ωB97M-V/C-PCM//B3LYP-D4 run on silicon nitride wet-etch step in which H2O cleaves the Si-N bond of the model cluster Si(NH2)2(OH)-NHSiH3 in aqueous solution, model with 2 extra explicit waters, reacting associatively in pure water (remark: this method missed its lab check; ωB97M-V's Si-N barriers are far below those from measured etch rates) finished: Gibbs energy barrier at 25 °C (largest rise from the reactants or any minimum reached first) = 70.7 kJ/mol, log10 of the Eyring rate per bond in s⁻¹ (25 °C, in pure water) = 0.4
r2SCAN-D4/SMD//B3LYP-D4 run on the aqueous oxidation of the Ge-H bond of Ge(SiH3)2(OH)-H (a cluster model of SiGe) by HO2⁻, 3 further explicit waters, etchant at 1 mol/L, an alternative to the lowest path found, multistep oxidation (remark: this method missed its lab check; rough, as a constrained structure stands in for a saddle; ωB97M-V's barriers for Ge and SiGe are far above those from measured etch rates) finished: Gibbs energy barrier at 25 °C (largest rise from the reactants or any minimum reached first) = 72.1 kJ/mol
ωB97M-V/SMD//B3LYP-D4 run on the aqueous cleavage of the Si-Si bond of SiF3-Si(OH)3 (a cluster model of silicon) by HF, 3 further explicit waters, etchant at 1 mol/L, associative path (remark: this method missed its lab check) finished: Gibbs energy barrier at 25 °C (largest rise from the reactants or any minimum reached first, even off the path) = 78.7 kJ/mol, log10 of the Eyring rate per bond in s⁻¹ (25 °C, 1 mol/L of etchant) = -1.0, log10 of the second-order Eyring rate constant per bond in L mol⁻¹ s⁻¹ (25 °C, dilute limit) = -0.6
ωB97M-V/C-PCM//B3LYP-D4 run on Si-H bond scission in Si(SiH3)2F-H by OH⁻ and N(CH3)4⁺ in aqueous solution (model of silicon), microsolvated by 3 additional H2O, c(preassociated etchant) = 1 mol/L, competing associative path, not the lowest path found (remark: this method missed its lab check; rough, as a constrained structure stands in for a saddle) finished: Gibbs energy barrier at 25 °C (largest rise from the reactants or any minimum reached first) = 50.1 kJ/mol
ωB97M-V/SMD//B3LYP-D4 run on the aqueous cleavage of the Sc-N bond of ScF2(H2O)-NHSc(OH)2(H2O) (a cluster model of ScN) by acid hydrolysis with H3O⁺, 3 further explicit waters, etchant at 1 mol/L, hydrolysis (remark: this method missed its lab check; the metal has fewer neighbors than in many solids, so may react far more easily than its film; the metal may hold too few waters; ωB97M-V's barriers on metals are below measured ones; forms with a further bridge, which can be much lower, were left out) finished: Gibbs energy barrier at 25 °C (largest rise from the reactants or any minimum reached first) = 60.5 kJ/mol, log10 of the Eyring rate per bond in s⁻¹ (25 °C, 1 mol/L of etchant) = 2.2
ωB97M-V/C-PCM//B3LYP-D4 run on Si-Cl hydrolysis of Si(SiH3)3-Cl by H2O (halogen-etched Si cluster model, aqueous), model with 4 extra explicit waters, reacting associatively in pure water (remark: this method missed its lab check) finished: Gibbs energy barrier at 25 °C (largest rise from the reactants or any minimum reached first) = 35.0 kJ/mol, log10 of the Eyring rate per bond in s⁻¹ (25 °C, in pure water) = 6.7
DLPNO-CCSD(T)/CBS//B3LYP-D4 plus ωB97M-V/SMD solvation run on H3O⁺ attack on Si(SiH3)2F-SiH3 (a molecular model of silicon) in water with hydrolysis of the Si–Si bond, extra explicit H2O: 3, etchant: 1 M, path: second alternative to the lowest found, mechanism: associative (remark: this method missed its lab check; probably too high, as the hydronium must stay beside the bond) finished: Gibbs energy barrier at 25 °C (largest rise from the reactants or any minimum reached first) = 182.6 kJ/mol
PBE0-D3(BJ)/SMD//B3LYP-D4 run on scission of the boron–oxygen bond of BF2-OSi(OH)3, a cluster model of borosilicate glass, by OH⁻ accompanied by N(CH3)4⁺ in water, microsolvated by 3 additional H2O, c(preassociated etchant) = 1 mol/L, competing associative path, not the lowest path found (remark: this method missed its lab check; rough, as a constrained structure stands in for a saddle) finished: Gibbs energy barrier at 25 °C (largest rise from the reactants or any minimum reached first) = 103.3 kJ/mol
LC-ωPBE-D3(BJ)/SMD//B3LYP-D4 run on Si-N cleavage by aqueous HF/H3PO4 in a Si(CH3)2(NH2)-NHSiH3 cluster representing SiCN, 3 extra explicit H2O, [preassociated etchant] = 1 M, associative mechanism (remark: this method missed its lab check; ωB97M-V's Si-N barriers are far below those from measured etch rates) finished: Gibbs energy barrier at 25 °C (largest rise from the reactants or any minimum reached first) = 33.6 kJ/mol, log10 of the Eyring rate per bond in s⁻¹ (25 °C, 1 mol/L of preassociated etchant) = 6.9
PBE0-D3(BJ)/SMD//B3LYP-D4 run on breaking of the Si-Ge bond in a cluster model of SiGe, Si(SiH3)2(OH)-GeH3, on reaction with OH⁻ in the aqueous phase, 3 additional explicit water molecules, 1 M etchant, associative mechanism (remark: this method missed its lab check; ωB97M-V's barriers for Ge and SiGe are far above those from measured etch rates) finished: Gibbs energy barrier at 25 °C (largest rise from the reactants or any minimum reached first) = 56.1 kJ/mol, log10 of the Eyring rate per bond in s⁻¹ (25 °C, 1 mol/L of etchant) = 3.0
PBE0-D3(BJ)/SMD//B3LYP-D4 run on the aqueous cleavage of the Si-Si bond of SiH(OSiH3)2-SiH3 (a cluster model of silicon's native oxide) by OH⁻ with N(CH3)4⁺, 3 further explicit waters, etchant at 1 mol/L, its parts already together, associative path (remark: this method missed its lab check) finished: Gibbs energy barrier at 25 °C (largest rise from the reactants or any minimum reached first) = 32.0 kJ/mol, log10 of the Eyring rate per bond in s⁻¹ (25 °C, 1 mol/L of preassociated etchant) = 7.2
PBE0-D3(BJ)/SMD//B3LYP-D4 run on breaking of the Si-O bond in a cluster model of SiO2, Si(OSiH3)(OH)2-OSiH3, on reaction with HF2⁻ in the aqueous phase, etchant at 1 mol/L, no additional explicit waters, associative path (remark: this method missed its lab check; with so few waters the barrier may be far off) finished: Gibbs energy barrier at 25 °C (largest rise from the reactants or any minimum reached first) = 44.3 kJ/mol, log10 of the Eyring rate per bond in s⁻¹ (25 °C, 1 mol/L of etchant) = 5.0
PBE0-D3(BJ)/SMD//B3LYP-D4 run on cleavage of the Si–N bond of the silicon nitride cluster model SiF3-NHSiH3 by H3PO4 in aqueous solution, 4 additional explicit water molecules, 1 M etchant, associative mechanism (remark: this method missed its lab check; another path, with a much lower barrier, may be taken instead; ωB97M-V's Si-N barriers are far below those from measured etch rates) finished: Gibbs energy barrier at 25 °C (largest rise from the reactants or any minimum reached first) = 42.6 kJ/mol, log10 of the Eyring rate per bond in s⁻¹ (25 °C, 1 mol/L of etchant) = 5.3
r2SCAN-D4/SMD//B3LYP-D4 run on aqueous cleavage of the Sn-O bond of Sn(OH)3-OGa(OH)2(H2O) (a cluster model of an oxide of In, Ga, Zn or Sn, such as IGZO or ITO) by H2O2 (keeping its O-O bond), 3 additional explicit water molecules, 1 M etchant, alternative to the lowest pathway found, incoming group binds to the metal first (remark: this method missed its lab check; the metal has fewer neighbors than in many solids, so may react far more easily than its film; the metal may hold too few waters; ωB97M-V's barriers on metals are below measured ones; forms with a further bridge, which can be much lower, were left out) finished: Gibbs energy barrier at 25 °C (largest rise from the reactants or any minimum reached first) = 51.6 kJ/mol
PBE0-D3(BJ)/SMD//B3LYP-D4 run on cleavage of the Si–O bond by HF in water for the Si(OH)3-OSi(OH)3 cluster model of SiO2, 6 additional explicit water molecules, 1 M etchant, associative mechanism (remark: this method missed its lab check) finished: Gibbs energy barrier at 25 °C (largest rise from the reactants or any minimum reached first) = 42.7 kJ/mol, log10 of the Eyring rate per bond in s⁻¹ (25 °C, 1 mol/L of etchant) = 5.3
PBE0-D3(BJ)/SMD//B3LYP-D4 run on the aqueous cleavage of the Si-O bond of Si(NH2)(OH)2-OSiH3 (a cluster model of silicon oxynitride) by HF with H3PO4, 3 further explicit waters, etchant at 1 mol/L, its parts already together, associative path (remark: this method missed its lab check; probably overstates the barrier, as another protonated group would leave first) finished: Gibbs energy barrier at 25 °C (largest rise from the reactants or any minimum reached first, even off the path) = 53.7 kJ/mol, log10 of the Eyring rate per bond in s⁻¹ (25 °C, 1 mol/L of preassociated etchant) = 3.4